Crystal	Symmetry	Method	Result
PtGeS	P2₁3	r2SCAN	electronic permittivity 16.75; lowest optical vibration at Γ 111 cm⁻¹; highest vibration at Γ, with the longitudinal shift 355 cm⁻¹; polar coupling factor 1/ε∞ − 1/ε0 0.0142
Bi2ScInO6	R3	r2SCAN	electronic permittivity 5.37; lowest optical vibration at Γ 76 cm⁻¹; highest vibration at Γ, with the longitudinal shift 645 cm⁻¹; mean frequency of the polar vibrations 125 cm⁻¹
KH₂ClF₆	C2/m	HSE06	electronic permittivity 1.77; lowest optical vibration at Γ -34 cm⁻¹; highest vibration at Γ, with the longitudinal shift 3676 cm⁻¹
elpasolite dipotassium sodium hexafluoroaluminate	-	r2SCAN	electronic permittivity 1.95; lowest optical vibration 64 cm⁻¹; highest vibration at Γ, with the longitudinal shift 666 cm⁻¹; polar coupling factor 1/ε∞ − 1/ε0 0.350